DFT results

MgTi5N6 (space group C2/m), dilute B dopant / r²SCAN / heat of solution of B on N's site 0.77 eV / heat of solution of B on N's site at saturation 1.79 eV / change of volume by one atom of B on N's site 3.9 Å³
rock-salt MnN (space group Fm-3m), dilute B solute / r²SCAN / heat of solution of B on N's site 1.44 eV / heat of solution of B on N's site at saturation 3.60 eV / change of volume by one atom of B on N's site -0.3 Å³
Hf11N12 (space group P-1), dilute B dopant / r²SCAN / heat of solution of B on N's site 0.34 eV / heat of solution of B on N's site at saturation 1.33 eV / change of volume by one atom of B on N's site 5.1 Å³
Zr2TiN3 (space group Immm), dilute B dopant / r²SCAN / heat of solution of B on N's site -0.53 eV / heat of solution of B on N's site at saturation 0.66 eV / change of volume by one atom of B on N's site 4.2 Å³
Ti3GeN2 (space group P63/mmc), dilute B solute / PBEsol / heat of solution of B on N's site -0.04 eV / heat of solution of B on N's site at saturation 1.02 eV / change of volume by one atom of B on N's site 4.6 Å³
ordered Hf0.25Ti0.75N (space group Cmmm), dilute B dopant / r²SCAN / heat of solution of B on N's site -0.56 eV / heat of solution of B on N's site at saturation 0.63 eV / change of volume by one atom of B on N's site 3.3 Å³
ZnHf4N3 (space group P6_3/mmc), dilute B dopant / r²SCAN / heat of solution of B on N's site -1.47 eV / heat of solution of B on N's site at saturation -0.01 eV / change of volume by one atom of B on N's site 4.6 Å³